HSEsol predicts that TiCuAl2 in I-4m2 has a bulk modulus of 122 GPa. Experiment gives unstrained Si3N4 (α, P31c) a static permittivity of 7.68 (CVD, at 35 GHz, density 3.15 g/cm3). PBEsol gives α-Si3N4 in P31c (+4.5% shear strain between [0001] and [11-20]) a static permittivity of 8.3. LDA gives PbSnSeS in Pmm2 (+3% biaxial strain in the (100) plane) (remark: without LO-TO splitting) a top optical phonon of 203 cm⁻¹. r2SCAN gives Na2SrPbCl6 in R3 a static permittivity of 7.9. HSE12 predicts that SrCuO2 in Cmmm has a density of states within about 0.4 eV of the Fermi level of 0.135 states/eV per atom. WC gives CaZnAg4 in F-43m a density of states within about 0.2 eV of the Fermi level of 0.506 states/eV per atom. Experimentally, BaO (NaCl type, Fm-3m) has a smallest direct gap of 3.98 eV (single crystal, 2 K, direct gap at X point). HSE06 gives NiAs-type BaO in P6_3/mmc (started as P63/mmc) a computed smallest direct gap of 3.875 eV. As measured, unstrained Cu (Fm-3m) has an electron–phonon coupling constant of 0.08 (femtosecond pump-probe reflectivity). r2SCAN predicts that Cu in Fm-3m (+1.5% biaxial strain in the (110) plane) has an electron-phonon coupling constant λ of 0.132 and an electrons' mean free path at 300 K of 38.71 nm.